formula & symmetry & method & bulk modulus in the Reuss approximation at T = 300 K from the r2SCAN meta-GGA [GPa] & measured \\
\hline
NaCl-type SrO & - & r2SCAN, Reuss's bound at 300 K & 89.0 & bulk modulus 89 GPa \\
Ba$_{4}$Nd$_{2}$Cu$_{5}$TaO$_{14}$ & P4/mbm & r2SCAN, Reuss's bound at 300 K & 98.4 & - \\
MgMoO4 & P-1 & r2SCAN, Reuss's bound at 300 K & 51.2 & - \\
Hf$_{11}$Au$_{6}$N$_{6}$ & Pmmn & r2SCAN, Reuss's bound at 300 K & 185.2 & - \\
Mo2GaB2 & Pmmn & r2SCAN, Reuss's bound at 300 K & 242.5 & - \\
LiGaO$_{2}$ & I$\bar{4}$2d & r2SCAN, Reuss's bound at 300 K & 90.5 & - \\
SiB$_{6}$CP$_{6}$ & R3m & r2SCAN+rVV10, Reuss's bound at 300 K & 171.4 & - \\
cubic La2O3 & Ia-3 & r2SCAN, Reuss's bound at 300 K & 114.6 & La2O3 (A-type hexagonal, P-3m1): bulk modulus 113 GPa \\